DFT results

bare Mo(110) slab, surface Mo atom (bonded to H and 10 Mo; level with the adsorbate-free surface's top heavy atom; one of 3 alike) beside reacted HBr (split into Br (on Mo) and H (on Mo)), adsorption density 0.89 nm⁻² by PBEsol ΔSCF on r2SCAN+rVV10 geometries (remark: other products may be lower) -> Mo 3d5/2 core-level binding energy (CLBE, Fermi-level reference, aligned to one measured peak) 227.72 eV, ΔBE(Mo 3d5/2) vs. the substrate peak -0.17 eV